Computed values

| formula | symmetry | method | result |
|---|---|---|---|
| NiAg7 intermetallic | Fm-3m, #225 | DFT-PBEsol | theoretical density 10.64 g/cc; nearest-neighbor distance averaged over all atoms 2.821 angstrom; a 7.979 angstrom; average distance from the Ni site to its 12 nearest neighbors 2.821 angstrom |
| Fe3CuSi4 | R3 | DFT (r2SCAN) | theoretical density 6.439 g/cc; nearest-neighbor distance averaged over all atoms 2.283 angstrom; a 6.272 angstrom; unit cell dimension c 7.797 angstrom; average distance from the Cu site to its 13 nearest neighbors 2.556 angstrom |